a-In–Ga–Zn–O with cation ratio In:Ga:Zn = 1:1:4, O atom (of a hydroxyl; neighbours Zn at 2.07 Å (which has 4 O), In at 2.22 Å (5 O); H at 0.998 Å; 1.0 Å from the defect) at interstitial H (charge +1; as a hydroxyl; nearest metals Zn at 2.5 Å, In at 2.6 Å, Ga at 2.7 Å, In at 2.8 Å and Zn at 2.9 Å) by LAK with a full core hole on r2SCAN geometries (remark: such values missed their lab check; a learned potential made the glass) -> shift of the onset of the O K-edge absorption (relative to the same atom without the defect) 1.37 eV, shift of the centroid of the O K-edge absorption (relative to the same atom without the defect) 0.74 eV
C15 Be2Cu, at the r2SCAN equilibrium geometry by HSE -> mean Fermi velocity 10.8 ×10⁵ m/s